First-principles data

RuCuAl2 (Amm2), -1% biaxial strain in the (001) plane; PET-OMat-S (machine-learned potential); strain energy E_s 1.799 meV per atom; average in-plane stress (tensile positive) -2.132 GPa